First-principles data

compound; symmetry; system; functional; remark; result
Pd12Hf2TiSc; No. 139; uniaxial [100] strain of -0.5%; PBEsol; -; "electronic density of states near the Fermi level (within about 0.4 eV) 0.181 states/eV per atom; strain energy 0.308 meV per atom; σ (uniaxial, tension positive) -1.335 GPa"
Sn2NbZrTe8; No. 6; -; vdW-DF; doubtful: the average over energy may be far from the value at the Fermi level itself, and can even change the other way; electronic density of states near the Fermi level (within about 0.4 eV) 0.481 states/eV per atom
Zr4MoHfN6; No. 6; +2.4% [001] uniaxial strain, lateral dimensions fixed; r2SCAN+rVV10; -; "electronic density of states near the Fermi level (within about 0.4 eV) 0.317 states/eV per atom; strain energy 8.878 meV per atom; σ (uniaxial, tension positive) 10.07 GPa"
Ge2TeSe; No. 123; uniaxial [110] strain of +1%; LDA; -; volume per atom 23.3 A^3/atom